DFT results

(100)-oriented ordered Cd0.5Zn0.5O surface in Pna2_1, 11.8 Å thick layer by vdW-DF-cx (remark: doubtful: it includes the strain energy of another functional's geometry) => specific surface energy 1.1 J/m^2
(100)-oriented PdLaSb2 surface in P4/nmm, 4.5 Å thick layer by HSEsol (remark: doubtful: it includes the strain energy of another functional's geometry) => specific surface energy 0.9 J/m^2